rev-vdW-DF2 gives an ordered monolayer of the carboxylic acid C12H22O2 (R-COOH → RCOO* + ½ H2, R = undec-10-enyl) on clean Ta(110) (4.35 molecules per nm², 1 per cell) (remark: this kind of calculation missed its lab check; such changes were mostly too negative; a carboxylate has bent over, and binds through its carbon too) a work-function modification Δϕ due to the coating of -1.26 eV.
rev-vdW-DF2 predicts that an ordered monolayer of the silanetriol C4H12O3Si (O-H* + R-Si(OH)3 → O-Si(OH)2R* + H2O, R = butyl) on 4H-SiC(0001), with one OH on each top Si atom (3.49 molecules per nm², 2 per cell) (remark: this kind of calculation missed its lab check; on the hexagonally stacked one of this polytype's two terraces; such changes were mostly too negative; the silanes aren't cross-linked; the uncoated slab has two close forms, which differ in work function) has a coating-induced vacuum level shift without band bending of -0.10 eV.
BEEF-vdW on rev-vdW-DF2 geometries predicts that an ordered monolayer of the thiol C7H8S (R-SH → RS* + ½ H2, R = benzyl) on bare RuAl(110) (3.19 molecules per nm², 2 per cell) (remark: this kind of calculation missed its lab check; r2SCAN+rVV10's magnetism here may be an artefact; such changes were mostly too negative; a ring has leant over, and binds through its carbons) has a work-function modification Δϕ due to the coating of -1.24 eV.
r²SCAN+rVV10 on rev-vdW-DF2 geometries gives an ordered monolayer of the thiol C6HF5S (R-SH → RS* + ½ H2, R = pentafluorophenyl) on clean Mo(110) (4.09 molecules per nm², 2 per cell) (remark: this kind of calculation missed its lab check; such changes were mostly too negative) a work-function modification Δϕ due to the coating of 0.10 eV.